Simulation summary

At the r²SCAN level, orthorhombic Pd5RhMg6 (#65) shows an interband part of Im ε(ω) at a photon energy of 3 eV of 7.0 and an interband part of Im ε(ω) at a photon energy of 5 eV of 4.3.
At the r²SCAN level, orthorhombic InNbSb (#70) shows an interband part of Im ε(ω) at a photon energy of 3 eV of 23 and an interband part of Im ε(ω) at a photon energy of 5 eV of 13.
At the r²SCAN level, cubic AuPtSc2 (#225) shows an interband part of Im ε(ω) at a photon energy of 3 eV of 4.3 and an interband part of Im ε(ω) at a photon energy of 5 eV of 14.
At the r²SCAN level, hexagonal InZnBa (#194) shows an interband part of Im ε(ω) at a photon energy of 3 eV of 12 and an interband part of Im ε(ω) at a photon energy of 5 eV of 3.9.
According to r²SCAN, tetragonal CoZr2 (#140) has an interband part of Im ε(ω) at a photon energy of 3 eV of 15 and an interband part of Im ε(ω) at a photon energy of 5 eV of 9.0.
According to r²SCAN, tetragonal PtRhZr6 (#139) has an interband part of Im ε(ω) at a photon energy of 0.5 eV of 86, an interband part of Im ε(ω) at a photon energy of 0.75 eV of 71, an interband part of Im ε(ω) at a photon energy of 1 eV of 42, an interband part of Im ε(ω) at a photon energy of 1.25 eV of 38, an interband part of Im ε(ω) at a photon energy of 1.5 eV of 39 and an interband part of Im ε(ω) at a photon energy of 2 eV of 24.
At the r²SCAN level, orthorhombic Al3Ba2Ge (#25) shows an interband part of Im ε(ω) at a photon energy of 3 eV of 14 and an interband part of Im ε(ω) at a photon energy of 5 eV of 7.4.
According to r²SCAN, monoclinic AuCuCa2 (#11) has an interband part of Im ε(ω) at a photon energy of 3 eV of 5.5 and an interband part of Im ε(ω) at a photon energy of 5 eV of 3.3.
At the r²SCAN level, tetragonal Al2AuRh (#123) shows an interband part of Im ε(ω) at a photon energy of 3 eV of 11 and an interband part of Im ε(ω) at a photon energy of 5 eV of 6.8.
At the r²SCAN level, tetragonal RuMnLaSi2 (#119) shows an interband part of Im ε(ω) at a photon energy of 3 eV of 12 and an interband part of Im ε(ω) at a photon energy of 5 eV of 8.5.
According to r²SCAN, orthorhombic SnRu2Ce2 (#65) has an interband part of Im ε(ω) at a photon energy of 3 eV of 22 and an interband part of Im ε(ω) at a photon energy of 5 eV of 11.
According to r²SCAN, tetragonal GaZnNi6 (#123) has an interband part of Im ε(ω) at a photon energy of 3 eV of 8.9 and an interband part of Im ε(ω) at a photon energy of 5 eV of 7.1.